Calculated properties

r²SCAN gives La6Pd13Cd4 (Im-3m) a formation energy of -0.79 eV per atom. r²SCAN predicts that Nb25S48 (Cm) has a formation energy of -1.24 eV per atom. r²SCAN predicts that EuGe (Cmcm) has a formation energy of -0.81 eV per atom. r²SCAN predicts that seligmannite (CuPbAsS3) has a formation energy of -0.40 eV per atom. r²SCAN+rVV10 predicts that C15H14O5 (P21) has a formation energy of -0.24 eV per atom. r²SCAN gives AlGaAg2Y4 (R-3m) a formation energy of -0.46 eV per atom. r²SCAN gives Sn2Pt2NbSc (Pmn21) a formation energy of -0.94 eV per atom. r²SCAN gives Au3Ag3Cu2 (Immm) a formation energy of -0.04 eV per atom. r²SCAN gives Sc3BS6 (Cmc21) a formation energy of -1.68 eV per atom. r²SCAN predicts that Ni2ZrB2 (Cmc21) has a formation energy of -0.64 eV per atom. r²SCAN predicts that CuLiF6 (C2/c) has a formation energy of -1.53 eV per atom. r²SCAN predicts that GaRhZr (Pnma) has a formation energy of -0.87 eV per atom. r²SCAN+U predicts that Sc2Fe2O7 (Fd-3m) has a formation energy of -2.47 eV per atom. r²SCAN+rVV10 predicts that BeTlCsBr4 (P21/m) has a formation energy of -1.42 eV per atom. r²SCAN gives Sc5KS8 (C2/m) a formation energy of -2.15 eV per atom. r²SCAN+rVV10 gives Bi3Pb3Ce2 (Pmmm) a formation energy of -0.54 eV per atom. r²SCAN predicts that Ba4Pt2Au5 (P2/m) has a formation energy of -0.78 eV per atom. r²SCAN+rVV10 gives Yb2S3 (Ia-3) a formation energy of -2.04 eV per atom. r²SCAN+rVV10 predicts that K2TeBr2Cl4 (I4/m) has a formation energy of -1.40 eV per atom. r²SCAN predicts that La10Sn3P3 (P-62m) has a formation energy of -0.99 eV per atom. r²SCAN predicts that Ge12Si17P3 (P1) has a formation energy of 0.05 eV per atom. r²SCAN+U gives MnAg2Cl6 (P21/c) a formation energy of -0.87 eV per atom. r²SCAN predicts that Ba2Pt3Zn6 (P-62m) has a formation energy of -0.51 eV per atom. r²SCAN gives tetragonal tungsten bronze Ta4TiBa3O15 (P4/mbm) a formation energy of -3.30 eV per atom. r²SCAN gives CrNaP2S7 (C2) a formation energy of -0.65 eV per atom. r²SCAN+rVV10 gives C5H7NO5S (P21/c) a formation energy of -0.49 eV per atom. r²SCAN predicts that AlAu4Ag2Y (R-3m) has a formation energy of -0.41 eV per atom. r²SCAN predicts that Cd2Tl3F7 (I4/mmm) has a formation energy of -2.18 eV per atom. r²SCAN+rVV10 predicts that K4BrCl3 (Cmmm) has a formation energy of -2.21 eV per atom. r²SCAN gives MnCdPoO6 (P-31c) a formation energy of -1.27 eV per atom. r²SCAN predicts that Al3PdY10 (P63/mmc) has a formation energy of -0.35 eV per atom. r²SCAN predicts that CrMo2W (F-43m) has a formation energy of 0.12 eV per atom.